r2SCAN run on Sr2Pd3Au3Ga2 in C2/m (remark: doubtful: the cell and its end members may not have kept one structure) finished: formation energy referenced to the P4/nmm phases of SrAu₃Ga and SrPd₃Ga = -19.53 meV/atom